DFT results

crystal; symmetry; system; method; remark; result
α-cristobalite SiO₂(101) with 4.9 Q³ silanols/nm²; -; "C atom (bonded to 3 H and Al; C-Al 1.96 Å) of intact adsorbed AlMe3, surface coverage 0.61 nm⁻²"; HSE06 ΔSCF on r2SCAN+rVV10 geometries; not checked against measurements; C 1s core-level shift (CLS) referenced to C coordinated by 3 H and Al in the free AlMe3 molecule -1.05 eV
(2×2)-O/Ru(0001) (0.25 ML, hcp hollow); -; "C atom (bonded to 3 H and Ga; C-Ga 2.03 Å) of intact adsorbed GaMe3, surface coverage 0.99 nm⁻²"; r2SCAN ΔSCF on r2SCAN+rVV10 geometries; "not checked against measurements; at best metastable, as a reacted form is lower"; "C 1s core-level shift relative to C bonded to 3 H and Ga in gas-phase GaMe3, with the work function of the adsorbate-free surface added -1.58 eV; initial-state part of the C 1s shift (relative to C bonded to 3 H and Ga in gaseous GaMe3, after adding the adsorbate-free surface's work function) 1.12 eV; final-state (screening) part of the C 1s shift (relative to C bonded to 3 H and Ga in gaseous GaMe3, after adding the adsorbate-free surface's work function) -2.70 eV"
(2×1)-reconstructed Si(100) surface with each dimer atom capped by one H; -; "C atom (in C4H12NSi; bonded to 3 H and C; one of 2 alike) of the adsorbed product of the step Si-H* + SiH2(NEt2)2 → Si-SiH2(NEt2)* + HNEt2, surface coverage 0.85 nm⁻²"; PBEsol ΔSCF on r2SCAN+rVV10 geometries; "not checked against measurements; the product may have lower forms"; core-level C 1s binding-energy shift (relative to C bonded to 3 H and C in gaseous SiH2(NEt2)2) -0.78 eV
bare α-Al2O3(0001); -; "C atom (bonded to 3 H and N; one of 2 alike) of intact adsorbed HNMe2, coverage 0.73 per nm²"; PBEsol ΔSCF on r2SCAN+rVV10 geometries; not checked against measurements; core-level C 1s binding-energy shift (relative to C bonded to 3 H and N in gaseous HNMe2) 0.26 eV
bare Cu(111); -; "C atom (bonded to H, N and 2 C; one of 2 alike) of intact adsorbed SiH3(NiPr2), coverage 1.14 per nm²"; PBEsol ΔSCF on r2SCAN+rVV10 geometries; "not checked against measurements; at best metastable, as a reacted form is lower; the hole is probably overscreened in this small cell"; core-level C 1s binding-energy shift (relative to C bonded to H, N and 2 C in gaseous SiH3(NiPr2), after adding the adsorbate-free surface's work function) -0.89 eV
β-Si₃N₄ (0001) facet functionalized with NH₂ at 6.0/nm² and NH at 6.0/nm²; -; "C atom (bonded to 2 H, O and C; one of 4 alike) of intact adsorbed Hf(OEt)4, surface coverage 0.67 nm⁻²"; HSE06 ΔSCF on r2SCAN+rVV10 geometries; not checked against measurements; core-level C 1s binding-energy shift (relative to C bonded to 2 H, O and C in gaseous Hf(OEt)4) -1.48 eV
bare W(110); -; "C atom (in C8H22MoN4; bonded to 2 H and N, and to 3 W of the surface; one of 2 alike) of reacted Mo(NMe2)4 (split into C8H22MoN4 (on W) and 2 × H (on W)), coverage 0.88 per nm²"; PBEsol ΔSCF on r2SCAN+rVV10 geometries; "not checked against measurements; other products may be lower"; core-level C 1s binding-energy shift (relative to C bonded to 3 H and N in gaseous Mo(NMe2)4, after adding the adsorbate-free surface's work function) -0.41 eV
bare (-111) surface of monoclinic HfO₂; -; "C atom (in C4H12NSi; bonded to N and 3 C) of reacted SiH2(NHtBu)2 (split into C4H12NSi (on Hf and O) and C4H10N (on Hf)), surface coverage 0.76 nm⁻²"; PBEsol ΔSCF on r2SCAN+rVV10 geometries; "not checked against measurements; other products may be lower"; core-level C 1s binding-energy shift (relative to C bonded to N and 3 C in gaseous SiH2(NHtBu)2) 0.48 eV
bare TiN(100); -; "C atom (in C3H9Si; bonded to 3 H and Si; one of 2 alike) of reacted SiMe3Cl (split into C3H9Si (on N and Ti) and Cl (on Ti)), coverage 0.86 per nm²"; PBEsol ΔSCF on r2SCAN+rVV10 geometries; "not checked against measurements; other products may be lower"; C 1s CLS (reference: C bonded to 3 H and Si in gaseous SiMe3Cl, adsorbate-free surface WF added) -2.23 eV
a-InGaZnO₄ functionalized with OH at 6.9 groups/nm²; -; C atom (bonded to 3 H and O) of intact adsorbed MeOH, surface coverage 0.86 nm⁻²; r2SCAN ΔSCF on r2SCAN+rVV10 geometries; "not checked against measurements; one small patch, and a learned potential made the glass; the surface is metastable, as it has a lower form; at best metastable, as a reacted form is lower"; "shift in carbon 1s binding energy from that of C bonded to 3 H and O in methanol vapor -0.76 eV; initial-state part of the C 1s shift (relative to C bonded to 3 H and O in gaseous MeOH) 0.73 eV; final-state (screening) part of the C 1s shift (relative to C bonded to 3 H and O in gaseous MeOH) -1.49 eV"
model 2 of the polar SiO₂/4H-SiC interfaces; -; "C atom (bonded to 1 H at 1.08 Å and 3 Si at 2.00 to 2.01 Å; 0.5 Å into the amorphous SiO2 from the interface at the Si face (0001) of 4H-SiC) in a stack"; r2SCAN ΔSCF on HSE06 geometries; "atoms' shifts narrowly missed their lab check; one small model of the interface; includes this model's interface dipole"; C 1s binding energy shift relative to the average inside the 4H-SiC 0.41 eV
pristine molybdenum (110) substrate; -; C atom (bonded to 2 H, C and Ru, and to Mo of the surface) of intact adsorbed RuCpEt(CO)2, surface coverage 0.89 nm⁻²; PBEsol ΔSCF on r2SCAN+rVV10 geometries; not checked against measurements; core-level C 1s binding-energy shift (relative to C bonded to 2 H, C and Ru in gaseous RuCpEt(CO)2, after adding the adsorbate-free surface's work function) -0.69 eV
bare (110) face of RuAl; -; "C atom (in C6H18N3Sn; bonded to 3 H and N; C-N 1.44 Å; one of 5 alike) of reacted Sn(NMe2)4 (split into C6H18N3Sn (on Al and Ru) and C2H6N (on Al and Ru)), surface coverage 1.00 nm⁻²"; PBEsol ΔSCF on r2SCAN+rVV10 geometries; "not checked against measurements; other products may be lower"; C 1s BE shift vs. C bonded to 3 H and N in Sn(NMe2)4(g) (WF of adsorbate-free surface added) -1.11 eV
carbon; Fd-3m; N_C-Hᵢ pair, charge 0, atom: C with 1 N at 1.45 Å and 3 C at 1.51 to 1.56 Å, 1.5 Å from the defect; HSE06 ΔSCF on r2SCAN geometries; such values missed their lab check; C 1s core-level shift (CLS) referenced to the ideal bulk crystal 0.97 eV
bare (-111) surface of monoclinic ZrO₂; -; "C atom (in C4F4; bonded to F and C, and to O of the surface) of reacted hexafluorobutadiene (split into C4F4 (on O and Zr) and 2 × F (on Zr)), surface coverage 0.75 nm⁻²"; r2SCAN ΔSCF on r2SCAN+rVV10 geometries; "not checked against measurements; other products may be lower; less sure, as electrons probably drifted into a level that the hole pulls down"; "C 1s XPS chemical shift referenced to the C atom bonded to C and 2 F in the free C₄F₆ molecule -1.07 eV; C 1s BE shift due to final-state effects (ref. C bound to 2 F and C in C₄F₆ vapour) -1.74 eV"
pristine cobalt (0001) substrate; -; C atom (bonded to H and 2 O) of intact adsorbed HCOOH, surface coverage 1.19 nm⁻²; r2SCAN ΔSCF on r2SCAN+rVV10 geometries; not checked against measurements; "C 1s binding energy shift vs. gaseous HCOOH (reference C bonded to H and 2 O) after adding the work function of the surface without the adsorbate -3.43 eV; initial-state part of the C 1s shift (relative to C bonded to H and 2 O in gaseous HCOOH, after adding the adsorbate-free surface's work function) 1.27 eV; final-state (screening) part of the C 1s shift (relative to C bonded to H and 2 O in gaseous HCOOH, after adding the adsorbate-free surface's work function) -4.70 eV"
bare InP(110); -; "C atom (bonded to O and 2 C; one of 2 alike) of intact adsorbed acetylacetone (enol), coverage 0.68 per nm²"; PBEsol ΔSCF on r2SCAN+rVV10 geometries; "not checked against measurements; less sure, as electrons probably drifted into a level that the hole pulls down"; C 1s XPS chemical shift with respect to the C atom of gaseous acetylacetone that is bonded to O and 2 C and lies 1.25, 1.43 and 1.50 Å from its non-hydrogen neighbours -1.12 eV
O-covered Ir(111) (0.25 ML, fcc sites, 2×2); -; "C atom (in C2H5Zn; bonded to 3 H and C) of reacted ZnEt2 (split into C2H5Zn (on Ir) and C2H5 (on Ir)), surface coverage 0.98 nm⁻²"; PBEsol ΔSCF on r2SCAN+rVV10 geometries; "not checked against measurements; other products may be lower"; C 1s core-electron binding energy shift (ΔCEBE) from C bonded to 3 H and C in an isolated ZnEt2 molecule, with the adsorbate-free slab's work function added -1.01 eV
bare Rh(111); -; "C atom (in C6H18HfN3; bonded to 3 H and N; C-N 1.47 Å; one of 5 alike) of the adsorbed product of the step Hf(NMe2)4 → Hf(NMe2)3* + NMe2*, coverage 1.01 per nm²"; r2SCAN ΔSCF on r2SCAN+rVV10 geometries; "not checked against measurements; the product may have lower forms"; "work-function-corrected C 1s BE shift (adsorbate-free surface Φ added) relative to C bonded to 3 H and N in gas-phase TDMAHf -0.47 eV; initial-state term of the carbon 1s core-level shift (CLS) after adding the adsorbate-free surface's work function, taking carbon bonded to 3 H and N in an isolated Hf[N(CH₃)₂]₄ molecule as zero 1.91 eV; final-state (screening) part of the C 1s shift (relative to C bonded to 3 H and N in gaseous Hf(NMe2)4, after adding the adsorbate-free surface's work function) -2.38 eV"
bare (110) face of GaAs; -; "C atom (bonded to H, N and C; one of 2 alike) of intact adsorbed pyridine, surface coverage 0.74 nm⁻²"; PBEsol ΔSCF on r2SCAN+rVV10 geometries; "not checked against measurements; less sure, as electrons probably drifted into a level that the hole pulls down"; core-level C 1s binding-energy shift (relative to C bonded to H, N and C in gaseous pyridine) -0.47 eV
clean (0001) surface of hexagonal La₂O₃; -; "C atom (in C2H3O2; bonded to 3 H and C) of reacted acetic acid (split into C2H3O2 (on La) and H (on O)), surface coverage 0.83 nm⁻²"; r2SCAN ΔSCF on r2SCAN+rVV10 geometries; "not checked against measurements; other products may be lower; a little less sure, as it converged slowly"; "C 1s XPS chemical shift referenced to the C atom bonded to C and 3 H in the free AcOH molecule -1.42 eV; C 1s BE shift due to final-state effects (ref. C bound to 3 H and C in AcOH vapour) -1.30 eV"
hydroxylated bixbyite In2O3(111), with 3.4 bridging OH per nm²; -; "C atom (in C2H5S; bonded to 3 H and C) of reacted EtSH (split into C2H5S (on In) and H (on O)), coverage 0.56 per nm²"; HSE06 ΔSCF on r2SCAN+rVV10 geometries; "not checked against measurements; other products may be lower"; C 1s core-level shift vs. C bonded to 3 H and C in gaseous EtSH -1.55 eV
bare AlN(10-10); -; C atom (bonded to 3 H and O) of intact adsorbed MeOH, coverage 1.08 per nm²; PBEsol ΔSCF on r2SCAN+rVV10 geometries; "not checked against measurements; at best metastable, as a reacted form is lower"; shift in carbon 1s binding energy from that of C bonded to 3 H and O in methanol vapor -0.35 eV
pristine CoSi₂(111) terminated by a complete Si–Co–Si triple layer; -; "C atom (bonded to 3 H and N; one of 6 alike) of intact adsorbed HfCp(NMe2)3, surface coverage 0.91 nm⁻²"; RPBE ΔSCF on r2SCAN+rVV10 geometries; not checked against measurements; ΔE_B(C 1s) relative to gas-phase CpHf(NMe2)3 (C bound to 3 H and N), with Φ of the adsorbate-free surface added to the adsorbate's E_B 0.00 eV
clean C54-TiSi₂(001) slab; -; "C atom (in CH3; bonded to 3 H, and to Si of the surface) of reacted InMe3 (split into C2H6In (on Si and Ti) and CH3 (on Si)), surface coverage 0.64 nm⁻²"; r2SCAN ΔSCF on r2SCAN+rVV10 geometries; "not checked against measurements; the thin slab distorts; the surface is metastable, as it has a lower form; other products may be lower"; "C 1s CLS (ref.: C bonded to 3 H and In in InMe3 gas, WF of adsorbate-free surface added) -1.43 eV; initial-state part of the C 1s shift (relative to C bonded to 3 H and In in gaseous InMe3, after adding the adsorbate-free surface's work function) 0.86 eV; final-state (screening) part of the C 1s shift (relative to C bonded to 3 H and In in gaseous InMe3, after adding the adsorbate-free surface's work function) -2.29 eV"
bare NiSi(010), in the setting Pnma, whose b is the shortest axis; -; "C atom (in C3H5O; bonded to 2 H and 2 C) of reacted EtCOOH (split into C3H5O (on Ni and Si) and OH (on Si)), coverage 0.89 per nm²"; RPBE ΔSCF on r2SCAN+rVV10 geometries; "not checked against measurements; the thin slab distorts; the surface is metastable, as it has a lower form; other products may be lower"; core-level C 1s binding-energy shift (relative to C bonded to 2 H and 2 C in gaseous EtCOOH, after adding the adsorbate-free surface's work function) -2.41 eV